First-principles data

r2SCAN meta-GGA predicts that Ag18ZnN6Se5O18 (P1) has a cell volume per atom of 15 Å³/atom.

r2SCAN+rVV10 gives WC-type HfS (P-6m2) a cell volume per atom of 17 Å³/atom.

r2SCAN meta-GGA predicts that Ca3Ag3Zn2 (Cmcm) has a cell volume per atom of 23 Å³/atom.

r2SCAN meta-GGA gives trigonal Y₂O₂Se (P3̄m1, no. 164) a cell volume per atom of 17 Å³/atom.

r2SCAN+rVV10 gives triclinic MoSb₃C₈N₈H₂₀F₂₄ (P1, no. 1) a cell volume per atom of 11 Å³/atom.

r2SCAN meta-GGA gives tetragonal TiTaC₂ (P4/mmm, no. 123) a cell volume per atom of 11 Å³/atom.

r2SCAN meta-GGA gives BaCu2As2 (I4/mmm) a cell volume per atom of 21 Å³/atom.

r2SCAN meta-GGA predicts that trigonal Mg₂Ti₄O₉ (P3̄c1, no. 165) has a cell volume per atom of 10 Å³/atom.

r2SCAN meta-GGA predicts that cubic Sc₄N (Pm3̄m, no. 221) (spin-paired calculation) has a cell volume per atom of 19 Å³/atom.

r2SCAN meta-GGA gives orthorhombic MgSnO₃ (Cmcm, no. 63) a cell volume per atom of 11 Å³/atom.

r2SCAN meta-GGA predicts that cubic Ta₃Nb (Fm3̄m, no. 225) has a cell volume per atom of 18 Å³/atom.

r2SCAN meta-GGA predicts that triclinic Be₃₁PdO₃₂ (P1, no. 1) has a cell volume per atom of 7 Å³/atom.

optB86b-vdW gives orthorhombic ErSeBr (Pmmn, no. 59) a cell volume per atom of 30 Å³/atom.

HSE06+D3 gives tetragonal CuInGeS₄ (I4̄, no. 82) a cell volume per atom of 21 Å³/atom.

r2SCAN meta-GGA gives LuBi7V24O72 (C2) a cell volume per atom of 15 Å³/atom.

r2SCAN meta-GGA predicts that YZrN2 (R-3m) has a cell volume per atom of 13 Å³/atom.